Computed values

LiAs3O8 (space group C2/m, #12), (001) biaxial strain, ε = -3% | r2SCAN (remark: doubtful: two programs disagree under PBEsol) | strain energy 18.45 meV atom⁻¹
Y3ScO6 (space group R3, #146), uniaxial [0001] strain of -0.8% | PBEsol | strain energy 0.384 meV atom⁻¹ | σ (uniaxial, tension positive) -1.136 GPa
Mn2Hf3Si4 (space group C2/m, #12), (001) biaxial strain, ε = +1.5% | PET-OMAD-S (machine-learned potential) | strain energy 6.983 meV atom⁻¹ | mean in-plane normal stress in the tension-positive convention 4.833 GPa
Hf2CrMn3 (space group R-3m, #166), (10-10) biaxial strain, ε = -1.2% | PBEsol (remark: doubtful) | strain energy 4.116 meV atom⁻¹
delafossite silver indium oxide (space group R-3m, #166), (11-20) biaxial strain, ε = -3% | r2SCAN | strain energy 23.48 meV atom⁻¹ | mean in-plane normal stress in the tension-positive convention -8.451 GPa
In3Al2Sb3As2 (space group Cm, #8), (001) biaxial strain, ε = +2% | r2SCAN | strain energy 6.772 meV atom⁻¹ | mean in-plane normal stress in the tension-positive convention 1.789 GPa
In5P2As3 (space group I-4m2, #119), (110) biaxial strain, ε = +1.6% | PET-OMat-S (machine-learned potential) | strain energy 3.231 meV atom⁻¹ | mean in-plane normal stress in the tension-positive convention 1.138 GPa
beta-arsenic telluride, (0001) biaxial strain, ε = +1.5% | r²SCAN+D4 | strain energy 3.517 meV atom⁻¹ | mean in-plane normal stress in the tension-positive convention 1.307 GPa
GeSi5 (space group P3m1, #156), uniaxial [11-20] strain of +1.2% | PBEsol | strain energy 1.444 meV atom⁻¹ | σ (uniaxial, tension positive) 1.909 GPa
Zr4Te5S (space group C2/m, #12), (010) biaxial strain, ε = -1.5% | PBEsol | strain energy 5.198 meV atom⁻¹ | mean in-plane normal stress in the tension-positive convention -2.208 GPa
La6GeTe3S2 (space group C2/m, #12), uniaxial [010] strain of +1.2% | PET-OMat-S (machine-learned potential) | strain energy 0.732 meV atom⁻¹ | σ (uniaxial, tension positive) 0.652 GPa
CuSbAs2 (space group I-42d, #122), (001) biaxial strain, ε = -1.5% | SevenNet-0 (machine-learned potential) (remark: doubtful: it relaxed to a cell whose proportions differ from the given one's by over 8%) | strain energy 0.820 meV atom⁻¹ | mean in-plane normal stress in the tension-positive convention -0.387 GPa